rock-salt tin telluride (space group Fm-3m, No. 225) by r²SCAN (remark: doubtful: the gap is so narrow that the bands may be crossed or inverted) → computed minimum vertical band gap 0.140 eV [experimental value: band gap = 0.18 eV (NaCl type, at L)]